Computed values

According to PET-MAD-S 1.6+D3(BJ) (machine-learned potential), In6PSb5 [C222] (+4.5% shear strain between [100] and [010]) has a frequency of the lowest Γ-point optical mode (negative values denote imaginary frequencies) of 40.56 cm-1. According to vdW-DF-cx, ordered ZrSi0.75Ge1.25 [Cm] has a mean density of states in a window of roughly ±0.4 eV centred on EF of 0.314 states/eV per atom.